First-principles data

When Sr on B's site in cubic BAs (space group F-43m) is calculated with DD-RSH-CAM (remark: unreliable, as a larger cell changes the relaxation energy greatly; this method missed its lab check on levels), the reorganisation energy λ for hole capture by a centre of charge -1 is 0.18 eV and the mean phonon energy of the q → q + 1 hole-capture transition with q = -1 is 39 meV.
We ran HSE06 ΔSCF on r2SCAN+rVV10 geometries on a Cl atom (bonded to Ta) of intact adsorbed TaCl5 on hydroxylated monoclinic ZrO2 (-111) facet with 4.5 μ-OH groups per nm² (surface coverage 0.75 nm⁻²) (remark: not checked against measurements; a bond of the surface opens) and found that its Cl 2p3/2 chemical shift referenced to gas-phase TaCl5, mean of 5 Cl bonded to Ta is -3.05 eV.
We ran HSE06 on an N DB with two Si back bonds near the Si3N4/GaN interfaces on the polar faces (2.5 Å into amorphous Si3N4 from interface 2 (N face, (000-1), of GaN)) (remark: one site in one model; shallow levels aren't counted) and found that its charge state with minimum formation energy at the GaN VBM is 1 e and its favored charge state under n-type-limit conditions, E_F = E_C of GaN is -1 e.
We ran HSE06 on the Mg-vacancy pair (MgGa–VP) in GaP (gallium phosphide) (charge -3, spin 1/2, about Cs symmetry, nucleus: P with 4 Ga at 2.33 to 2.43 Å, 2.43 Å from the atom with the most spin, mean of 2 alike) and found that its net spin within the atom's Voronoi cell is 0.029 electrons, its integrated s spin density inside the atomic PAW sphere is 0.003 electrons, its atomic p spin population ρ_p (PAW sphere) is 0.011 electrons and its d-orbital spin population in the atom's PAW sphere is 0.001 electrons.
When the C-N pair (CSi–NC) in 3C-silicon carbide (lowest-energy configuration for each charge state) is calculated with DD-r2SCAN (remark: not checked against measurements), the P_min (q = 0), lowest principal value of the elastic dipole tensor P_ij (P > 0 for expansion) is -20.7 eV, the middle principal value of the elastic dipole tensor P_ij at q = 0 (positive = expands the crystal) is -20.7 eV and the largest principal value of the elastic dipole tensor in charge state 0 (positive for lattice expansion) is 7.8 eV.
We ran PBEsol on Ba-alloyed RP Sr4Ti3O10 (2 Sr → Ba per 2 f.u.) (lowest arrangement found, stress-free, space group Cm, the ideal Ruddlesden-Popper cell's axes a ≤ b, single domain at 0 K and fixed strain) (remark: the same calculation in r2SCAN+rVV10 missed its lab check; a very soft mode makes the permittivity uncertain along one axis; functionals disagree over twofold along one direction; functionals disagree on whether it's polar; the cell is polar, so this may be a frozen ferroelectric's response) and found that its lowest principal value of the static dielectric constant κ is 43.3, its median eigenvalue of the static permittivity tensor ε_s is 437 and its highest principal value of the static permittivity tensor is 620.
When palladium (100) surface, bare before adsorption, with 9.9 × 10¹⁴ Cl atoms/cm² adsorbed (periodic surface cell, 1.21 nm² in area) is calculated with r2SCAN+rVV10 (remark: its electronic state is in doubt; r2SCAN+rVV10's magnetism here may be an artefact), the mean QTAIM (Bader) atomic charge in the starting surface, surface Pd subsequently bonded to 2 added Cl is -0.03 e, the q_Pd from Bader analysis, averaged over surface Pd with 2 bonded added Cl, after modification is 0.27 e, the average initial length of the Pd–Pd back bonds left unbroken by the modification, for surface Pd atoms that bond to 2 added Cl is 2.745 angstrom and the final mean length of surviving Pd–Pd back bonds at surface Pd coordinated by 2 added Cl is 2.759 angstrom.
When an O atom (bonded to 1 Ga and 2 Zn at 1.80 to 2.00 Å) in amorphous 1:3:6 indium-gallium-zinc oxide (quenched structure 6, no defects) is calculated with LAK on r2SCAN geometries (remark: such values missed their lab check; a learned potential made the glass), the C_Q(¹⁷O) is 4.00 MHz.
We ran r2SCAN on HSE06 geometries on the As-Fe pair (AsN–FeGa) in GaN (gallium nitride) (charge 0, spin 5/2, about C3v symmetry, nucleus: Ga with 4 N at 1.93 to 1.97 Å, 2.89 Å from the atom with the most spin, mean of 3 alike) and found that its e²qQ/h for ⁶⁹Ga is -7.66 MHz and its net spin within the atom's Voronoi cell is 0.007 electrons.
When cluster of 4 Pd atoms on Ti(0001) (most favorable adsorption geometry found, cluster unreacted with the surface) is calculated with r2SCAN+rVV10 (remark: this method missed its lab check; a larger cell may hold a lower, longer shape; the slab's magnetism may be an artefact; this method wrongly makes the bulk metal magnetic), the energy per atom relative to the bulk metal is -0.78 eV.
When the etch step (*Ge)2(*GeCl)GeCl + Cl2(g) → (*Ge)(*GeCl)GeCl2 + *GeCl (Cl2 breaking the Ge-Ge back bond) on Ge(100)-(2×1) slab fully Cl-capped at the dimers, one Cl per dimer atom (periodic surface cell, 1.28 nm² in area) is calculated with rev-vdW-DF2//r2SCAN+rVV10 (remark: not checked against measurements), the adsorption energy before reaction (negative if bound) is -0.17 eV and the reaction energy with the separated reactants as the zero of energy is -1.46 eV.
When the F-La pair (FO–LaHf) in zircon-type hafnium silicate (charge -1, spin 1/2, about Cs symmetry, nucleus: O with 1 Si at 1.64 Å and 2 Hf at 2.12 to 2.17 Å, 2.88 Å from the atom with the most spin) is calculated with DD-PBE0 on HSE06 geometries (remark: this charge is never the stable one), the ¹⁷O Fermi contact term is -65.9 MHz, the axial component of the ¹⁷O hyperfine tensor, (A∥ − A_iso)/2 is -7.73 MHz, the ¹⁷O quadrupole coupling constant is -2.71 MHz and the net spin within the atom's Voronoi cell is 0.068 electrons.